Relaxed structures from a DFT study of the reaction NH3(g) → NH2* + H* (dissociative adsorption; NH2 goes to the In atom and H to the N atom) at two top atoms that face each other across a trough (bare In and bare N) on clean InN(10-10)

They can include metastable forms and reference structures, such as a clean host or a free molecule. Learned potentials proposed many of the starting structures, and made any amorphous part.

A slab (H19In48N49), relaxed in r2SCAN+rVV10 with the first 48 atoms held:
116
Lattice="14.1508 0 0 0 11.4112 0 0 0 25" pbc="T T F"
H 0 5.147 6
H 3.538 5.147 6
H 7.075 5.147 6
H 10.613 5.147 6
H 0 10.852 6
H 3.538 10.852 6
H 7.075 10.852 6
H 10.613 10.852 6
H 0 2.487 6.701
H 3.538 2.487 6.701
H 7.075 2.487 6.701
H 10.613 2.487 6.701
H 0 8.193 6.701
H 3.538 8.193 6.701
H 7.075 8.193 6.701
H 10.613 8.193 6.701
In 0 0 7.658
In 3.538 0 7.658
In 7.075 0 7.658
In 10.613 0 7.658
N 0 2.165 7.658
N 3.538 2.165 7.658
N 7.075 2.165 7.658
N 10.613 2.165 7.658
In 0 5.706 7.658
In 3.538 5.706 7.658
In 7.075 5.706 7.658
In 10.613 5.706 7.658
N 0 7.87 7.658
N 3.538 7.87 7.658
N 7.075 7.87 7.658
N 10.613 7.87 7.658
In 1.769 2.853 8.68
In 5.307 2.853 8.68
In 8.844 2.853 8.68
In 12.382 2.853 8.68
N 1.769 5.018 8.68
N 5.307 5.018 8.68
N 8.844 5.018 8.68
N 12.382 5.018 8.68
In 1.769 8.558 8.68
In 5.307 8.558 8.68
In 8.844 8.558 8.68
In 12.382 8.558 8.68
N 1.769 10.723 8.68
N 5.307 10.723 8.68
N 8.844 10.723 8.68
N 12.382 10.723 8.68
N 1.78 2.135 10.706
N 5.307 2.13 10.7
N 8.833 2.135 10.706
N 12.382 2.128 10.701
In 1.771 5.651 10.738
In 5.307 5.653 10.735
In 8.842 5.651 10.738
In 12.382 5.655 10.737
N 1.767 7.833 10.702
N 5.307 7.833 10.7
N 8.846 7.833 10.702
N 12.382 7.837 10.704
In 1.77 11.368 10.735
In 5.307 11.366 10.73
In 8.843 11.368 10.735
In 12.382 11.361 10.739
In 0.003 2.843 11.69
In 10.61 2.844 11.69
In 3.554 2.851 11.719
In 7.059 2.851 11.719
In 3.538 8.539 11.694
In 7.075 8.539 11.694
In 0.001 8.553 11.694
In 10.612 8.553 11.694
N -0.001 4.998 11.767
N 3.539 5.005 11.769
N 7.074 5.005 11.769
N 10.614 4.998 11.767
N 0.003 10.707 11.771
N 3.542 10.694 11.76
N 7.071 10.694 11.76
N 10.61 10.707 11.771
N 3.551 2.125 13.781
N 7.062 2.125 13.781
N 10.617 2.116 13.775
N 14.148 2.116 13.775
N 0.003 7.824 13.779
N 3.544 7.82 13.783
N 7.069 7.82 13.783
N 10.61 7.824 13.779
In 3.529 11.384 13.848
In 7.085 11.384 13.848
In 3.566 5.65 13.89
In 7.047 5.65 13.89
In 0.005 5.668 13.881
In 10.608 5.668 13.881
In 0.002 11.374 13.888
In 10.611 11.374 13.888
In 1.775 3.002 14.52
In 8.838 3.002 14.52
In 12.382 3.009 14.536
In 1.774 8.707 14.541
In 5.307 8.707 14.546
In 8.84 8.707 14.54
In 12.382 8.706 14.541
In 5.307 2.944 14.743
N 1.775 5.021 14.82
N 8.838 5.021 14.819
N 12.382 5.029 14.824
N 1.78 10.729 14.833
N 5.307 10.738 14.842
N 8.833 10.73 14.833
N 12.382 10.725 14.83
N 5.307 5.006 14.862
H 5.307 0.609 16.123
N 5.308 1.57 16.567
H 4.492 1.652 17.165
H 6.127 1.651 17.16
